First-principles data

[optB86b-vdW] anti-ReO3 copper nitride, Ir_Cu defect, 1/24 substitution (remark: doubtful): net magnetic moment of the simulation cell (spin only) = 0.052 μB, maximum local spin moment = 0.026 μB